According to r2SCAN, SrPr2Sc2O7 in I4/mmm (remark: has imaginary modes; without LO-TO splitting) has an ω_max(Γ) of 697 cm^-1.

According to r2SCAN+U, Bi2VO5 in Ama2 (remark: has imaginary modes; without LO-TO splitting) has an ω_max(Γ) of 941 cm^-1.

According to r2SCAN, Mg3InGaO6 in R3m (remark: without LO-TO splitting) has an ω_max(Γ) of 699 cm^-1.

According to r2SCAN+rVV10, C3H9AlO9 in R-3 (remark: without LO-TO splitting) has an ω_max(Γ) of 3212 cm^-1.

According to r2SCAN+rVV10, Pb4O2(SO4)(OH)2 in P-1 (remark: without LO-TO splitting) has an ω_max(Γ) of 3765 cm^-1.

According to r2SCAN+U, 2H-BaNiO3 (remark: without LO-TO splitting) has an ω_max(Γ) of 647 cm^-1.

According to r2SCAN, BaMg2(AsO4)2 in R-3 (remark: without LO-TO splitting) has an ω_max(Γ) of 909 cm^-1.

According to r2SCAN, NdP3O9·3H2O in P-6 (remark: without LO-TO splitting) has an ω_max(Γ) of 3734 cm^-1.

At the r2SCAN+rVV10 level, BeCN2 in Cm (remark: without LO-TO splitting) shows an ω_max(Γ) of 1620 cm^-1.

At the r2SCAN+rVV10 level, CrTi2S6 in C2/m (remark: without LO-TO splitting) shows an ω_max(Γ) of 370 cm^-1.

At the r2SCAN+U level, BaCo(SeO4)2 in R-3 (remark: without LO-TO splitting) shows an ω_max(Γ) of 885 cm^-1.

At the r2SCAN level, Mg6Sn2Ge in Immm (remark: without LO-TO splitting) shows an ω_max(Γ) of 278 cm^-1.